We ran GGA-PBEsol on CdSe (Fm-3m) (at 1 GPa) (remark: without LO-TO splitting) and found that its highest phonon wavenumber at q = 0 (without LO–TO splitting) is 106 cm^-1. As measured, CdSe (P63mc) at ambient pressure has a zone-centre TO phonon of 170 cm⁻¹.

We ran GGA-PBEsol on Ba1 La1 O6 Sr1 Ta1 (R3, #146) and found that its conduction-band effective mass is 0.82 m₀.

When the Mg-Ga compound MgGa3 (Pm-3m, #221) is calculated with vdW-DF3-opt2, the volume per atom is 18.3 Å³ per atom.

We ran DFT-LDA on the V-Ru compound V3Ru (Fm-3m, #225) and found that its volume per atom is 12.6 Å³ per atom.

When Bi1 O6 Sb1 Zn2 (R-3, #148) is calculated with HSE06 hybrid DFT, the ΔEf is -1.36 eV/atom.

When Br5 H2 Sc1 (P1, #1) is calculated with rVV10 (remark: without LO-TO splitting), the highest phonon wavenumber at q = 0 (without LO–TO splitting) is 1678 cm^-1.

We ran HSE06 hybrid DFT on the Au-Cu compound AuCu4 (I4/mmm, #139) and found that its volume per atom is 13.2 Å³ per atom.

We ran HSE06 hybrid DFT on the Ca-Co-Zn compound Ca2Co3Zn (R-3m, #166) (remark: doubtful) and found that its volume per atom is 18.6 Å³ per atom.

When Bi1 O1 Se1 (I4/mmm, #139) is calculated with AM05, the calculated bandgap is 0.29 eV.

When As1 Fe1 Ga2 S3 (Cm, #8) is calculated with PBEsol+SOC (remark: not the ground state), the density of electronic states g(E) within roughly 0.2 eV on either side of the Fermi level is 0.581 states/eV per atom, the largest local magnetic moment (spin contribution) is 3.318 μ_B and the largest orbital moment magnitude on any atom is 0.068 μ_B.

We ran PET-MAD-S 1.6 (machine-learned potential) on the Ba-Mg-Ag-Al compound BaMgAg2Al2 (P-3m1, #164) and found that its stiffness matrix element C44 is 17.12 GPa, its Poisson's ratio (Hill) is 0.281, its longitudinal sound velocity vl (polycrystalline) is 4.111 km/s, its polycrystalline shear wave velocity is 2.270 km/s and its Debye temperature from elastic constants is 261.3 K.

We ran r2SCAN meta-GGA on RbKZn2P2 (P-3m1) and found that its lowest zone-center optical phonon frequency (negative if imaginary) is 58.02 cm^-1.

We ran r2SCAN meta-GGA on FeB-type HfSi (Pnma) (+1.5% biaxial strain in the (100) plane) and found that its density of electronic states g(E) within roughly 0.2 eV on either side of the Fermi level is 0.207 states/eV per atom, its elastic strain energy is 6.835 meV atom⁻¹ and its half-trace of the in-plane stress tensor (compression negative) is 4.269 GPa.

We ran HSE06 hybrid DFT on Ac1 Cu1 O1 Te1 (P4/nmm, #129) and found that its ΔEf is -2.07 eV/atom.

When BaPbCdO2Br2 (Cm) is calculated with GGA-PBEsol, the polycrystalline shear wave velocity is 1.571 km/s and the Debye temperature from elastic constants is 181.4 K.

When TaS (P63/mmc) is calculated with HSE06 hybrid DFT, the lowest zone-center optical phonon frequency (negative if imaginary) is 106.2 cm^-1.